Simulation summary

bare GaN(10-10), surface Ga atom (bonded to 3 N, and to Cl of the adsorbate; 0.1 Å below the adsorbate-free surface's top heavy atom; one of 2 alike) beside intact adsorbed TiCl4, coverage 1.01 per nm² / r2SCAN+rVV10 (remark: partly dissociated, with a bond stretched by over 18%) / min. Ga-N bond distance 1.89 Å / largest bond length d(Ga–N) 1.97 Å / surface–adsorbate Ga–Cl bond length 2.29 Å